Within HSE06, the (001) surface plane of monoclinic Rb2VSe5 (C2, No. 5) (4.9 Å thick film) (remark: not the ground state) is found to have an ionization potential (IP) of 4.75 eV.
A neutral As vacancy (site 2 of 3) in Ba2MgCu3As4 (P-4m2) (30-atom cell) was studied in PBEsol, where its density of states within about 0.4 eV of the Fermi energy equals 0.213 states/eV per atom.